At the GFN1-xTB (tight binding) level, Al2B6N5P3 (P3m1) (-4.5% biaxial strain in the (0001) plane) shows a strain energy per atom of 45.63 meV atom⁻¹ and a ⟨σ∥⟩ (tension positive) of -15.25 GPa.